{"compound": "MgCuO2", "space_group": "P4/mmm", "method": "DFT (r2SCAN)", "electronic density of states near the Fermi level (within about 0.4 eV) [states/eV per atom]": 0.343, "mixing energy relative to MgO and CuO in the Fm-3m structure [meV atom⁻¹]": -27.41}
{"compound": "CdPb2SeTe2", "space_group": "P3m1, trigonal", "system": "(11-20) surface plane, 8.7 Å thick layer", "method": "DFT-PBEsol", "computed E_g [eV]": 0.87}